Relaxed structures from a DFT study of the etch step (*O)SiF3 + ClF3(g) → *OClF2 + SiF4(g) (ClF3 breaking the last Si-O back bond; once the site has reacted with 2 HF) on amorphous SiO2 with 4.1 F per nm²

They can include metastable forms, forms that only their symmetry keeps from distorting, and reference structures, such as a clean host or a free molecule. Many lattices were held, and may come from another functional. Learned potentials proposed many of the starting structures, and made any amorphous part.

A slab (1 Cl, 11 F, 8 H, 54 O and 29 Si atoms), relaxed in r2SCAN+rVV10 with the first 34 atoms held:
103
Lattice="12.0481 0 0 -0.1842 12.0409 0 0 0 25" pbc="T T F"
H 6.495 8.504 6
H 1.397 2.37 6.221
H 5.891 4.253 6.189
H 11.44 11.547 6.235
O 0.269 11.591 6.618
O 0.771 2.226 6.933
O 8.161 3.645 7.092
H 10.633 4.226 7.212
Si 6.606 3.958 7.436
Si 6.571 8.685 7.449
Si 0.771 0.764 7.654
O 7.192 10.182 7.744
H 2.94 4.14 7.884
Si 9.444 3.98 8.027
O 5.941 2.668 8.148
O 7.549 7.546 8.092
O 5.076 8.57 8.086
O 2.237 0.405 8.21
O 6.488 5.182 8.481
O 9.145 0.083 8.704
O 11.695 0.874 8.784
O 9.067 5.368 8.81
O 3.884 10.753 8.875
O 9.703 2.679 8.951
Si 7.654 6.183 8.968
Si 7.948 10.878 9.001
Si 3.326 0.06 9.347
Si 10.2 1.178 9.301
Si 4.285 9.267 9.312
O 8.806 9.659 9.647
O 2.968 8.441 9.835
O 6.863 11.426 10.101
O 5.329 9.28 10.562
O 2.308 11.819 10.685
Si 2.943 4.273 9.353
O 2.972 5.87 9.504
Si 5.34 2.519 9.64
O 4.483 1.148 9.659
O 4.311 3.701 10.007
O 1.706 3.588 10.18
O 7.347 6.475 10.524
O 6.597 2.673 10.647
Si 2.866 7.027 10.599
O 10.256 1.048 10.906
Si 9.278 9.533 11.198
O 1.453 6.802 11.364
O 10.829 9.901 11.39
O 4.165 7.045 11.581
Si 1.274 3.259 11.724
Si 7.15 11.53 11.711
O 11.709 3.083 11.787
O 9.014 8.049 11.762
O 9.027 3.144 11.909
Si 7.696 7.132 11.95
Si 4.994 8.415 11.93
Si 10.369 2.206 12.04
Si 7.515 2.54 11.97
Si 2.053 0.284 12.148
O 8.4 10.578 12.056
O 7.737 0.969 12.173
O 2.033 1.91 12.235
O 0.354 11.808 12.316
O 6.437 7.987 12.516
O 1.691 4.531 12.666
Si 11.64 10.436 12.677
O 5.969 11.129 12.743
Si 1.232 6.085 12.805
O 4.029 9.248 12.917
O 8.051 5.988 13.03
O 0.608 9.246 13.078
O 6.738 3.208 13.215
O 2.781 11.605 13.269
O 11.747 6.129 13.377
O 10.424 1.495 13.483
O 2.033 7.067 13.841
O 10.659 10.884 13.895
Si 3.444 10.314 13.994
F 4.594 1.975 14.079
F 4.712 4.502 14.129
Si 5.561 3.193 14.287
Si 1.301 8.456 14.322
Si 6.121 11.13 14.385
Si 10.698 0.32 14.552
Si 8.45 5.909 14.579
F 7.076 9.934 14.779
F 8.798 4.408 14.917
Si 11.32 6.606 14.881
O 9.727 6.823 14.937
O 2.376 9.496 14.924
O 4.636 10.836 14.941
O 6.883 0.463 14.975
H 7.838 0.443 15.209
F -0.005 0.677 15.304
O 0.085 7.955 15.289
F 7.23 6.343 15.458
O 9.482 0.261 15.614
F 6.128 3.194 15.753
F 11.695 5.465 15.903
H 9.526 0.711 16.476
F 7.851 4.814 17.709
Cl 8.32 3.194 17.753
F 8.932 1.532 17.892
F 9.621 3.635 18.587

A slab (1 Cl, 11 F, 8 H, 54 O and 29 Si atoms), relaxed in r2SCAN+rVV10 with the first 34 atoms held:
103
Lattice="12.0481 0 0 -0.1842 12.0409 0 0 0 25" pbc="T T F"
H 6.495 8.504 6
H 1.397 2.37 6.221
H 5.891 4.253 6.189
H 11.44 11.547 6.235
O 0.269 11.591 6.618
O 0.771 2.226 6.933
O 8.161 3.645 7.092
H 10.633 4.226 7.212
Si 6.606 3.958 7.436
Si 6.571 8.685 7.449
Si 0.771 0.764 7.654
O 7.192 10.182 7.744
H 2.94 4.14 7.884
Si 9.444 3.98 8.027
O 5.941 2.668 8.148
O 7.549 7.546 8.092
O 5.076 8.57 8.086
O 2.237 0.405 8.21
O 6.488 5.182 8.481
O 9.145 0.083 8.704
O 11.695 0.874 8.784
O 9.067 5.368 8.81
O 3.884 10.753 8.875
O 9.703 2.679 8.951
Si 7.654 6.183 8.968
Si 7.948 10.878 9.001
Si 3.326 0.06 9.347
Si 10.2 1.178 9.301
Si 4.285 9.267 9.312
O 8.806 9.659 9.647
O 2.968 8.441 9.835
O 6.863 11.426 10.101
O 5.329 9.28 10.562
O 2.308 11.819 10.685
Si 2.93 4.257 9.357
O 2.927 5.856 9.508
Si 5.343 2.522 9.638
O 4.483 1.149 9.665
O 4.306 3.7 10.006
O 1.7 3.55 10.187
O 7.383 6.462 10.539
O 6.64 2.684 10.588
Si 2.853 7.023 10.593
O 10.237 1.027 10.907
Si 9.306 9.556 11.189
O 1.444 6.818 11.373
O 10.878 9.859 11.353
O 4.164 7.026 11.558
Si 1.265 3.239 11.735
Si 7.165 11.533 11.716
O 11.706 3.025 11.824
O 8.991 8.096 11.781
Si 4.982 8.401 11.912
Si 7.473 2.564 11.969
O 9.021 3.098 11.958
Si 7.697 7.144 11.962
O 8.499 10.678 12.023
Si 10.355 2.157 12.067
Si 2.081 0.276 12.158
O 7.607 0.986 12.231
O 2.047 1.904 12.27
O 0.391 11.773 12.333
O 6.416 7.977 12.506
O 1.665 4.535 12.649
Si 11.702 10.371 12.64
Si 1.224 6.092 12.809
O 6.053 10.985 12.759
O 3.993 9.228 12.878
O 0.688 9.195 13.024
O 6.589 3.371 13.065
O 8.056 6.073 13.119
O 2.85 11.622 13.264
O 11.747 6.173 13.397
O 10.405 1.403 13.497
O 2.068 7.035 13.851
O 10.72 10.775 13.876
Si 3.478 10.303 13.979
Si 1.362 8.446 14.307
Si 6.207 10.914 14.398
Si 10.789 0.223 14.516
Si 8.399 6.263 14.678
F 7.099 9.654 14.739
Cl 6.383 3.046 14.782
F 7.934 2.548 14.883
Si 11.305 6.713 14.878
O 9.75 7.119 14.882
O 2.401 9.51 14.915
O 4.699 10.722 14.931
F 3.64 3.807 14.968
O 6.99 0.167 15.097
F 1.183 3.161 15.126
F 0.137 0.549 15.187
H 7.943 0.257 15.284
F 8.643 4.86 15.331
O 0.151 8.004 15.298
F 7.213 6.94 15.441
F 3.007 1.429 15.605
O 9.639 0.212 15.665
Si 2.599 2.927 15.745
F 11.555 5.565 15.926
H 9.557 11.623 16.385
F 6.272 2.759 16.487
F 2.582 3.347 17.245

A slab (1 Cl, 11 F, 8 H, 54 O and 29 Si atoms), relaxed in r2SCAN+rVV10 with the first 34 atoms held:
103
Lattice="12.0481 0 0 -0.1842 12.0409 0 0 0 25" pbc="T T F"
H 6.495 8.504 6
H 1.397 2.37 6.221
H 5.891 4.253 6.189
H 11.44 11.547 6.236
O 0.269 11.591 6.618
O 0.771 2.226 6.933
O 8.161 3.645 7.092
H 10.633 4.226 7.212
Si 6.606 3.958 7.436
Si 6.571 8.685 7.449
Si 0.771 0.764 7.654
O 7.192 10.182 7.744
H 2.94 4.14 7.884
Si 9.444 3.98 8.027
O 5.941 2.668 8.148
O 7.549 7.546 8.092
O 5.076 8.57 8.086
O 2.237 0.405 8.21
O 6.488 5.182 8.481
O 9.145 0.083 8.704
O 11.695 0.874 8.784
O 9.067 5.368 8.81
O 3.884 10.753 8.875
O 9.703 2.679 8.951
Si 7.654 6.183 8.968
Si 7.948 10.878 9.001
Si 3.326 0.06 9.347
Si 10.2 1.178 9.301
Si 4.285 9.267 9.312
O 8.806 9.659 9.647
O 2.968 8.441 9.835
O 6.863 11.426 10.101
O 5.329 9.28 10.562
O 2.308 11.819 10.685
Si 2.948 4.273 9.35
O 2.973 5.869 9.498
Si 5.339 2.517 9.638
O 4.482 1.147 9.657
O 4.316 3.704 10.008
O 1.713 3.58 10.172
O 7.346 6.48 10.523
O 6.595 2.656 10.647
Si 2.866 7.025 10.594
O 10.252 1.042 10.904
Si 9.272 9.53 11.201
O 1.452 6.799 11.357
O 10.821 9.899 11.396
O 4.165 7.041 11.576
Si 1.274 3.255 11.713
Si 7.154 11.542 11.708
O 11.708 3.091 11.759
O 9.006 8.05 11.772
O 9.032 3.146 11.876
Si 4.994 8.407 11.927
Si 10.374 2.213 12.026
Si 7.522 2.55 11.965
Si 7.695 7.123 11.957
Si 2.045 0.277 12.147
O 8.393 10.58 12.056
O 7.732 0.976 12.202
O 2.018 1.902 12.23
O 0.349 11.799 12.318
O 6.434 7.978 12.523
O 1.693 4.526 12.655
Si 11.63 10.432 12.686
O 5.964 11.148 12.738
Si 1.231 6.078 12.796
O 4.032 9.244 12.915
O 8.05 5.967 13.018
O 0.598 9.241 13.082
O 6.767 3.248 13.208
O 2.772 11.593 13.269
O 11.745 6.119 13.359
O 10.44 1.507 13.466
F 4.541 2.023 13.762
F 4.622 4.56 13.802
O 2.027 7.06 13.836
O 10.645 10.881 13.901
Si 3.426 10.297 13.991
Si 5.446 3.261 14.108
Si 1.285 8.441 14.323
Si 6.091 11.144 14.371
Si 10.648 0.328 14.538
Si 8.553 5.711 14.516
F 9.105 4.242 14.636
F 7.11 10.014 14.789
Si 11.333 6.566 14.88
O 9.732 6.727 14.948
O 2.366 9.478 14.924
O 4.626 10.815 14.941
O 6.771 0.506 15.017
H 7.756 0.619 15.076
O 0.066 7.937 15.283
F 11.961 0.638 15.359
O 9.344 0.399 15.487
F 7.343 5.857 15.501
F 5.808 3.255 15.626
F 11.77 5.431 15.879
H 9.017 11.921 16.302
Cl 6.53 0.26 17.534
F 5.029 1.043 17.591
F 7.942 11.441 17.576
F 6.48 0.056 19.14

A slab (1 Cl, 11 F, 8 H, 54 O and 29 Si atoms), relaxed in r2SCAN+rVV10 with the first 34 atoms held:
103
Lattice="12.0481 0 0 -0.1842 12.0409 0 0 0 25" pbc="T T F"
H 6.495 8.504 6
H 1.397 2.37 6.221
H 5.891 4.253 6.189
H 11.44 11.547 6.235
O 0.269 11.591 6.618
O 0.771 2.226 6.933
O 8.161 3.645 7.092
H 10.633 4.226 7.212
Si 6.606 3.958 7.436
Si 6.571 8.685 7.449
Si 0.771 0.764 7.654
O 7.192 10.182 7.744
H 2.94 4.14 7.884
Si 9.444 3.98 8.027
O 5.941 2.668 8.148
O 7.549 7.546 8.092
O 5.076 8.57 8.086
O 2.237 0.405 8.21
O 6.488 5.182 8.481
O 9.145 0.083 8.704
O 11.695 0.874 8.784
O 9.067 5.368 8.81
O 3.884 10.753 8.875
O 9.703 2.679 8.951
Si 7.654 6.183 8.968
Si 7.948 10.878 9.001
Si 3.326 0.06 9.347
Si 10.2 1.178 9.301
Si 4.285 9.267 9.312
O 8.806 9.659 9.647
O 2.968 8.441 9.835
O 6.863 11.426 10.101
O 5.329 9.28 10.562
O 2.308 11.819 10.685
Si 2.951 4.273 9.35
O 2.973 5.87 9.498
Si 5.34 2.516 9.638
O 4.482 1.148 9.657
O 4.32 3.706 10.008
O 1.718 3.578 10.169
O 7.343 6.48 10.523
O 6.597 2.654 10.646
Si 2.862 7.025 10.594
O 10.254 1.041 10.904
Si 9.265 9.528 11.202
O 1.447 6.799 11.353
O 10.812 9.899 11.392
O 4.161 7.04 11.577
O 11.707 3.097 11.747
Si 1.273 3.255 11.709
Si 7.154 11.549 11.709
O 9.003 8.047 11.774
O 9.04 3.151 11.873
Si 4.991 8.405 11.926
Si 10.379 2.216 12.022
Si 7.531 2.554 11.96
Si 7.692 7.12 11.959
Si 2.04 0.275 12.146
O 8.378 10.57 12.06
O 7.75 0.981 12.195
O 2.008 1.9 12.23
O 0.345 11.795 12.309
O 6.43 7.977 12.524
O 1.689 4.525 12.653
Si 11.625 10.43 12.681
O 5.957 11.186 12.745
Si 1.221 6.076 12.792
O 4.031 9.248 12.912
O 8.045 5.962 13.018
O 0.588 9.235 13.079
O 6.777 3.259 13.201
O 2.76 11.589 13.272
O 11.734 6.118 13.353
O 10.458 1.512 13.463
F 4.535 2.017 13.608
F 4.602 4.556 13.719
O 2.017 7.056 13.833
O 10.642 10.885 13.892
Si 5.413 3.252 14.031
Si 3.41 10.289 13.991
Si 1.27 8.434 14.322
Si 6.061 11.161 14.373
Si 10.656 0.328 14.537
Si 8.548 5.695 14.514
F 9.11 4.229 14.627
F 7.08 10.03 14.796
Si 11.321 6.559 14.877
O 2.351 9.47 14.922
O 4.605 10.803 14.948
O 6.781 0.536 14.964
O 9.72 6.715 14.952
H 8.51 0.551 15.185
O 0.053 7.929 15.28
F 11.954 0.629 15.376
F 7.333 5.822 15.496
O 9.4 0.36 15.558
F 5.682 3.198 15.568
H 6.72 0.582 15.946
F 11.766 5.418 15.866
F 7.222 0.067 17.518
F 9.956 10.12 17.455
Cl 8.556 11.096 17.474
F 7.979 10.274 18.746

A slab (1 Cl, 11 F, 8 H, 54 O and 29 Si atoms), relaxed in r2SCAN+rVV10 with the first 34 atoms held:
103
Lattice="12.0481 0 0 -0.1842 12.0409 0 0 0 25" pbc="T T F"
H 6.495 8.504 6
H 1.397 2.37 6.221
H 5.891 4.253 6.189
H 11.44 11.547 6.235
O 0.269 11.591 6.618
O 0.771 2.226 6.933
O 8.161 3.645 7.092
H 10.633 4.226 7.212
Si 6.606 3.958 7.436
Si 6.571 8.685 7.449
Si 0.771 0.764 7.654
O 7.192 10.182 7.744
H 2.94 4.14 7.884
Si 9.444 3.98 8.027
O 5.941 2.668 8.148
O 7.549 7.546 8.092
O 5.076 8.57 8.086
O 2.237 0.405 8.21
O 6.488 5.182 8.481
O 9.145 0.083 8.704
O 11.695 0.874 8.784
O 9.067 5.368 8.81
O 3.884 10.753 8.875
O 9.703 2.679 8.951
Si 7.654 6.183 8.968
Si 7.948 10.878 9.001
Si 3.326 0.06 9.347
Si 10.2 1.178 9.301
Si 4.285 9.267 9.312
O 8.806 9.659 9.647
O 2.968 8.441 9.835
O 6.863 11.426 10.101
O 5.329 9.28 10.562
O 2.308 11.819 10.685
Si 2.942 4.274 9.35
O 2.97 5.87 9.5
Si 5.336 2.519 9.638
O 4.481 1.148 9.657
O 4.309 3.703 10.006
O 1.705 3.584 10.173
O 7.349 6.481 10.524
O 6.588 2.668 10.649
Si 2.87 7.026 10.596
O 10.26 1.048 10.905
Si 9.272 9.532 11.2
O 1.458 6.801 11.362
O 10.823 9.897 11.393
O 4.17 7.044 11.577
Si 1.273 3.258 11.716
Si 7.151 11.542 11.709
O 11.706 3.096 11.777
O 9.01 8.051 11.772
O 9.027 3.154 11.873
Si 4.999 8.41 11.93
Si 10.366 2.222 12.025
Si 7.517 2.553 11.965
Si 7.7 7.123 11.958
Si 2.047 0.278 12.147
O 8.395 10.582 12.055
O 7.744 0.98 12.178
O 2.014 1.902 12.228
O 0.349 11.798 12.322
O 6.439 7.981 12.525
O 1.701 4.526 12.658
Si 11.638 10.424 12.68
O 5.961 11.154 12.738
Si 1.24 6.078 12.801
O 4.036 9.245 12.918
O 8.063 5.971 13.019
O 0.605 9.237 13.081
O 6.766 3.245 13.213
O 2.774 11.596 13.267
O 11.756 6.117 13.366
O 10.413 1.514 13.472
F 4.504 2.077 13.79
F 4.664 4.602 13.837
O 2.036 7.06 13.842
O 10.653 10.876 13.9
Si 3.441 10.306 13.992
Si 5.457 3.28 14.13
Si 1.298 8.444 14.324
Si 6.088 11.235 14.377
Si 10.681 0.329 14.517
Si 8.564 5.705 14.516
F 9.123 4.236 14.614
F 7.154 10.156 14.833
O 6.728 0.637 14.919
Si 11.344 6.567 14.886
O 2.375 9.487 14.922
O 4.633 10.84 14.938
O 9.742 6.718 14.958
H 7.682 0.72 15.102
F 12.014 0.655 15.3
O 0.075 7.941 15.285
O 9.417 0.388 15.542
F 7.35 5.849 15.494
F 5.825 3.278 15.649
F 11.789 5.437 15.889
H 9.119 11.753 16.222
F 8.346 3.777 17.394
Cl 8.217 2.085 17.585
F 8.006 0.373 17.887
F 7.093 2.342 18.706

A slab (1 Cl, 11 F, 8 H, 54 O and 29 Si atoms), relaxed in r2SCAN+rVV10 with the first 34 atoms held:
103
Lattice="12.0481 0 0 -0.1842 12.0409 0 0 0 25" pbc="T T F"
H 6.495 8.504 6
H 1.397 2.37 6.221
H 5.891 4.253 6.189
H 11.44 11.547 6.235
O 0.269 11.591 6.618
O 0.771 2.226 6.933
O 8.161 3.645 7.092
H 10.633 4.226 7.212
Si 6.606 3.958 7.436
Si 6.571 8.685 7.449
Si 0.771 0.764 7.654
O 7.192 10.182 7.744
H 2.94 4.14 7.884
Si 9.444 3.98 8.027
O 5.941 2.668 8.148
O 7.549 7.546 8.092
O 5.076 8.57 8.086
O 2.237 0.405 8.21
O 6.488 5.182 8.481
O 9.145 0.083 8.704
O 11.695 0.874 8.784
O 9.067 5.368 8.81
O 3.884 10.753 8.875
O 9.703 2.679 8.951
Si 7.654 6.183 8.968
Si 7.948 10.878 9.001
Si 3.326 0.06 9.347
Si 10.2 1.178 9.301
Si 4.285 9.267 9.312
O 8.806 9.659 9.647
O 2.968 8.441 9.835
O 6.863 11.426 10.101
O 5.329 9.28 10.562
O 2.308 11.819 10.685
Si 2.942 4.274 9.35
O 2.971 5.871 9.5
Si 5.336 2.519 9.638
O 4.481 1.148 9.657
O 4.309 3.703 10.006
O 1.705 3.586 10.173
O 7.349 6.481 10.524
O 6.587 2.668 10.65
Si 2.869 7.026 10.597
O 10.26 1.047 10.905
Si 9.272 9.532 11.2
O 1.457 6.802 11.363
O 10.824 9.898 11.392
O 4.169 7.044 11.577
Si 1.273 3.259 11.716
Si 7.152 11.542 11.709
O 11.706 3.095 11.777
O 9.01 8.052 11.772
O 9.028 3.154 11.872
Si 4.999 8.411 11.93
Si 10.367 2.221 12.024
Si 7.518 2.553 11.965
Si 7.699 7.124 11.958
Si 2.047 0.28 12.147
O 8.397 10.583 12.055
O 7.743 0.98 12.178
O 2.015 1.904 12.228
O 0.349 11.801 12.32
O 6.439 7.981 12.525
O 1.699 4.527 12.659
Si 11.64 10.425 12.677
O 5.963 11.153 12.738
Si 1.239 6.08 12.801
O 4.035 9.247 12.918
O 8.06 5.972 13.02
O 0.609 9.239 13.075
O 6.77 3.246 13.215
O 2.774 11.598 13.267
O 11.754 6.121 13.367
O 10.413 1.512 13.472
F 4.512 2.069 13.78
F 4.663 4.595 13.837
O 2.035 7.061 13.842
O 10.657 10.875 13.899
Si 3.441 10.308 13.992
Si 5.459 3.274 14.128
Si 1.298 8.447 14.321
Si 6.091 11.227 14.377
Si 10.686 0.328 14.517
Si 8.569 5.704 14.514
F 9.144 4.241 14.604
F 7.148 10.138 14.827
O 6.739 0.623 14.927
Si 11.342 6.575 14.885
O 2.375 9.489 14.922
O 4.633 10.841 14.938
O 9.74 6.727 14.956
H 7.696 0.704 15.098
F 12.018 0.656 15.298
O 0.073 7.95 15.281
O 9.422 0.384 15.543
F 7.359 5.831 15.499
F 5.822 3.266 15.647
F 11.788 5.449 15.893
H 9.134 11.76 16.237
F 8.364 3.687 17.406
Cl 8.298 1.996 17.619
F 8.17 0.275 17.947
F 7.336 2.231 18.886

A slab (1 Cl, 7 F, 8 H, 54 O and 28 Si atoms), relaxed in r2SCAN+rVV10 with the first 34 atoms held:
98
Lattice="12.0481 0 0 -0.1842 12.0409 0 0 0 25" pbc="T T F"
H 6.495 8.504 6
H 1.397 2.37 6.221
H 5.891 4.253 6.189
H 11.44 11.547 6.235
O 0.269 11.591 6.618
O 0.771 2.226 6.933
O 8.161 3.645 7.092
H 10.633 4.226 7.212
Si 6.606 3.958 7.436
Si 6.571 8.685 7.449
Si 0.771 0.764 7.654
O 7.192 10.182 7.744
H 2.94 4.14 7.884
Si 9.444 3.98 8.027
O 5.941 2.668 8.148
O 7.549 7.546 8.092
O 5.076 8.57 8.086
O 2.237 0.405 8.21
O 6.488 5.182 8.481
O 9.145 0.083 8.704
O 11.695 0.874 8.784
O 9.067 5.368 8.81
O 3.884 10.753 8.875
O 9.703 2.679 8.951
Si 7.654 6.183 8.968
Si 7.948 10.878 9.001
Si 3.326 0.06 9.347
Si 10.2 1.178 9.301
Si 4.285 9.267 9.312
O 8.806 9.659 9.647
O 2.968 8.441 9.835
O 6.863 11.426 10.101
O 5.329 9.28 10.562
O 2.308 11.819 10.685
Si 2.939 4.268 9.353
O 2.978 5.865 9.503
O 4.49 1.141 9.636
Si 5.335 2.513 9.635
O 4.305 3.692 10.011
O 1.698 3.584 10.18
O 7.355 6.475 10.529
O 6.637 2.716 10.588
Si 2.874 7.025 10.595
O 10.253 1.059 10.908
Si 9.287 9.531 11.194
O 1.461 6.792 11.357
O 10.844 9.885 11.369
O 4.173 7.045 11.577
Si 1.269 3.255 11.724
Si 7.155 11.526 11.712
O 11.702 3.088 11.805
O 9.014 8.054 11.768
Si 7.52 2.529 11.909
O 9.024 3.144 11.947
Si 4.999 8.415 11.932
Si 7.7 7.13 11.96
O 8.422 10.592 12.048
Si 2.058 0.282 12.149
Si 10.371 2.199 12.059
O 7.742 0.974 12.16
O 2.018 1.908 12.245
O 0.359 11.799 12.31
O 6.443 7.997 12.521
F 4.993 1.725 12.572
O 1.716 4.523 12.663
Si 11.667 10.41 12.654
Si 1.243 6.077 12.798
O 6 11.119 12.767
O 4.03 9.25 12.912
O 8.054 5.999 13.048
O 0.647 9.229 13.043
O 6.771 3.305 13.2
Cl 5.147 3.405 13.254
O 2.773 11.601 13.277
O 11.758 6.116 13.357
O 10.421 1.471 13.491
O 2.047 7.052 13.837
F 5.278 5.005 13.863
O 10.681 10.824 13.88
Si 3.443 10.308 13.992
Si 1.313 8.444 14.307
Si 6.072 11.295 14.399
Si 10.625 0.256 14.529
Si 8.454 5.876 14.595
O 6.625 0.716 14.936
F 8.792 4.373 14.908
Si 11.337 6.587 14.868
O 9.746 6.782 14.939
O 2.381 9.483 14.922
F 7.165 10.261 14.928
O 4.628 10.839 14.943
H 7.56 0.869 15.152
O 0.082 7.955 15.259
F 11.899 0.617 15.386
O 9.31 0.182 15.472
F 7.287 6.341 15.528
H 8.825 11.335 15.701
F 11.763 5.458 15.879

A slab (1 Cl, 7 F, 8 H, 54 O and 28 Si atoms), relaxed in r2SCAN+rVV10 with the first 34 atoms held:
98
Lattice="12.0481 0 0 -0.1842 12.0409 0 0 0 25" pbc="T T F"
H 6.495 8.504 6
H 1.397 2.37 6.221
H 5.891 4.253 6.189
H 11.44 11.547 6.235
O 0.269 11.591 6.618
O 0.771 2.226 6.933
O 8.161 3.645 7.092
H 10.633 4.226 7.212
Si 6.606 3.958 7.436
Si 6.571 8.685 7.449
Si 0.771 0.764 7.654
O 7.192 10.182 7.744
H 2.94 4.14 7.884
Si 9.444 3.98 8.027
O 5.941 2.668 8.148
O 7.549 7.546 8.092
O 5.076 8.57 8.086
O 2.237 0.405 8.21
O 6.488 5.182 8.481
O 9.145 0.083 8.704
O 11.695 0.874 8.784
O 9.067 5.368 8.81
O 3.884 10.753 8.875
O 9.703 2.679 8.951
Si 7.654 6.183 8.968
Si 7.948 10.878 9.001
Si 3.326 0.06 9.347
Si 10.2 1.178 9.301
Si 4.285 9.267 9.312
O 8.806 9.659 9.647
O 2.968 8.441 9.835
O 6.863 11.426 10.101
O 5.329 9.28 10.562
O 2.308 11.819 10.685
Si 2.917 4.274 9.35
O 2.94 5.87 9.492
Si 5.318 2.53 9.628
O 4.485 1.149 9.66
O 4.291 3.707 9.999
O 1.693 3.573 10.184
O 7.361 6.477 10.525
Si 2.853 7.027 10.592
O 6.566 2.722 10.654
O 10.24 1.038 10.905
Si 9.3 9.54 11.194
O 1.445 6.79 11.363
O 10.856 9.879 11.377
O 4.155 7.048 11.558
Si 1.284 3.238 11.736
Si 7.157 11.51 11.713
O 11.722 3.04 11.821
O 8.998 8.072 11.776
Si 7.534 2.534 11.916
O 9.039 3.113 11.918
Si 4.991 8.403 11.922
Si 7.7 7.125 11.96
O 8.461 10.633 12.036
Si 10.385 2.158 12.074
Si 2.066 0.269 12.159
O 7.638 0.974 12.189
O 2.067 1.901 12.246
O 0.368 11.796 12.307
O 6.426 7.962 12.518
O 1.716 4.518 12.664
Si 11.659 10.418 12.675
F 5.239 5.013 12.774
Si 1.238 6.073 12.806
O 6.028 11.02 12.761
O 4.019 9.232 12.906
O 8.089 5.98 13.021
O 0.645 9.232 13.053
O 6.832 3.305 13.253
Cl 5.213 3.397 13.333
O 2.804 11.594 13.276
O 11.758 6.1 13.377
O 10.391 1.43 13.495
O 2.043 7.051 13.842
F 5.154 1.676 13.914
O 10.685 10.844 13.895
Si 3.449 10.289 13.997
Si 1.306 8.444 14.315
Si 6.17 10.967 14.397
Si 8.556 5.736 14.532
Si 10.745 0.281 14.594
F 9.081 4.257 14.668
F 7.088 9.752 14.791
H 6.589 1.038 14.891
Si 11.346 6.575 14.893
O 2.38 9.48 14.927
O 4.67 10.758 14.943
O 9.747 6.735 14.964
O 7.078 0.215 15.051
F 0.129 0.632 15.167
O 0.079 7.951 15.268
F 7.342 5.91 15.506
H 8.758 0.268 15.627
O 9.715 0.282 15.806
F 11.793 5.459 15.909

A slab (1 Cl, 7 F, 8 H, 54 O and 28 Si atoms), relaxed in r2SCAN+rVV10 with the first 34 atoms held:
98
Lattice="12.0481 0 0 -0.1842 12.0409 0 0 0 25" pbc="T T F"
H 6.495 8.504 6
H 1.397 2.37 6.221
H 5.891 4.253 6.189
H 11.44 11.547 6.236
O 0.269 11.59 6.618
O 0.771 2.226 6.933
O 8.161 3.645 7.092
H 10.634 4.226 7.212
Si 6.606 3.958 7.436
Si 6.571 8.685 7.449
Si 0.771 0.764 7.654
O 7.192 10.182 7.744
H 2.94 4.14 7.884
Si 9.444 3.98 8.027
O 5.941 2.668 8.148
O 7.549 7.546 8.092
O 5.076 8.57 8.086
O 2.237 0.405 8.21
O 6.488 5.182 8.481
O 9.145 0.083 8.704
O 11.695 0.874 8.784
O 9.067 5.368 8.81
O 3.884 10.753 8.875
O 9.703 2.679 8.951
Si 7.654 6.183 8.968
Si 7.948 10.878 9
Si 3.326 0.06 9.346
Si 10.2 1.178 9.301
Si 4.285 9.267 9.312
O 8.806 9.659 9.647
O 2.968 8.441 9.835
O 6.863 11.426 10.101
O 5.329 9.28 10.562
O 2.308 11.819 10.685
Si 2.96 4.265 9.359
O 2.981 5.864 9.502
Si 5.351 2.507 9.633
O 4.485 1.143 9.663
O 4.333 3.695 10.014
O 1.725 3.581 10.192
O 6.683 2.618 10.545
O 7.375 6.446 10.547
Si 2.869 7.022 10.595
O 10.234 1.044 10.906
Si 9.288 9.54 11.196
O 1.459 6.793 11.362
O 10.849 9.873 11.378
O 4.173 7.037 11.571
Si 1.27 3.254 11.731
Si 7.154 11.537 11.715
O 11.703 3.072 11.775
O 8.994 8.067 11.775
Si 7.513 2.546 11.93
O 9.02 3.145 11.902
Si 4.983 8.414 11.92
Si 10.364 2.199 12.045
Si 7.685 7.136 11.969
O 8.441 10.626 12.039
Si 2.065 0.279 12.155
O 7.669 0.985 12.232
O 2.024 1.903 12.247
O 0.381 11.772 12.334
O 6.426 8.01 12.51
O 1.664 4.528 12.678
Si 11.667 10.393 12.67
O 6.332 3.392 12.782
Si 1.234 6.09 12.811
O 5.999 11.09 12.761
O 3.994 9.249 12.877
O 0.637 9.204 13.062
O 8.004 6.08 13.167
O 2.831 11.633 13.274
O 11.754 6.182 13.388
O 10.432 1.467 13.471
O 2.072 7.055 13.835
O 10.677 10.821 13.884
Si 3.458 10.308 13.98
F 4.837 4.32 14.323
Si 1.348 8.445 14.319
F 7.994 2.759 14.369
Cl 6.36 3.564 14.404
Si 6.107 11.199 14.402
Si 10.639 0.264 14.521
Si 8.344 6.423 14.71
O 9.757 7.177 14.828
Si 11.294 6.712 14.865
O 2.392 9.509 14.917
F 7.222 10.171 14.868
O 4.666 10.742 14.946
O 6.588 0.605 15
H 7.503 0.928 15.032
F 11.94 0.62 15.344
F 7.22 7.321 15.332
O 0.167 7.967 15.327
O 9.338 0.214 15.479
F 8.426 5.117 15.574
H 8.888 11.384 15.793
F 11.458 5.538 15.898
